Pb3GeS4 (100) (space group Pmn21); r2SCAN+rVV10; surface energy σ: 0.33 J/m^2
PtAu (201) (space group P4/mmm); DFT-r2SCAN; surface energy σ: 1.32 J/m^2
KZn(CO3)F (space group P-6c2), (0001) surface; r2SCAN+rVV10; surface energy σ: 0.46 J/m^2
RuRh8 (space group I4/mmm), (110) surface; DFT-r2SCAN; surface energy σ: 2.58 J/m^2
In2Ga3P3S3 (space group Pmm2), (100) surface; DFT-r2SCAN; surface energy σ: 0.66 J/m^2
SrTeO4 (space group Pbcn), (110) surface; DFT-r2SCAN (remark: perhaps lowered by a distortion); surface energy σ: 0.69 J/m^2
B20 RhSi (201) (space group P213); DFT-PBEsol; surface energy σ: 1.91 J/m^2
Ga5As3Se3 (121) (space group Pmm2); r2SCAN+rVV10; surface energy σ: 0.79 J/m^2
BiInO2 (21-30) (space group P63/mmc); DFT-r2SCAN; surface energy σ: 0.82 J/m^2
Zn3Hf2O7 (111) (space group Cmc21); DFT-r2SCAN; surface energy σ: 1.34 J/m^2
Nb5Al2C3 (10-11) (space group R-3m); r2SCAN+rVV10; surface energy σ: 2.70 J/m^2
Hf7N8 (11-1) (space group P-1); DFT-r2SCAN; surface energy σ: 1.82 J/m^2
Sr3As4 (100) (space group Fdd2); DFT-r2SCAN (remark: perhaps lowered by a distortion); surface energy σ: 0.56 J/m^2
NdAg2Si2 (space group I4/mmm), (110) surface; DFT-r2SCAN; surface energy σ: 1.34 J/m^2
PbCu2CdTe3S (20-1) (space group Cm); r2SCAN+rVV10; surface energy σ: 0.41 J/m^2
Mn3Co4Al (103) (space group I4/mmm); DFT-r2SCAN; surface energy σ: 2.63 J/m^2